Simulation summary

compound	symmetry	case	method	remark	result
triclinic Ga2Al2TeSe5	P1, triclinic	-	sX-LDA	-	calculated bandgap energy 1.50 eV
(100) tetragonal CaNiGe surface	P4/nmm, tetragonal	12.4 Å thick film	HISS	doubtful: it includes the strain energy of another functional's geometry	E_surf 0.90 J/m2
rhombohedral Hf2C	R-3m, rhombohedral	-	GGA-PBEsol	-	enthalpy of formation -0.70 eV/atom
IrBiO4	-	(001) slab, ~7 Å thick, indexed on the ordered crystal's axes, outermost Bi replaced by Sb	r²SCAN	doubtful	density of states within about 0.2 eV of the Fermi energy 0.404 states/eV per atom; DOS spin polarization near E_F 25.22 %; maximum local spin moment 0.613 Bohr magnetons
Mg2GeSiO6	P21/c	(010) surface, 10.1 Å film	GGA-PBEsol	-	E_vac − E_CBM 3.70 eV
MgZnS2	Pnma	(001) surface, 20.6 Å film	r²SCAN	-	E_surf 0.57 J/m2
orthorhombic CsC	Pnma, orthorhombic	-	PET-MAD-S 1.6+D3(BJ) (machine-learned potential)	-	mean atomic volume 30.8 Å³ per atom
tetragonal YCuOSe	P4/nmm, tetragonal	-	SevenNet-0 (machine-learned potential)	-	second-order elastic constant C44 12.60 GPa; VRH Poisson's ratio 0.366; longitudinal wave velocity of the polycrystalline aggregate 4.364 km/s; S-wave velocity of the polycrystalline material 2.004 km/s; Debye temperature derived from elastic moduli 263.4 K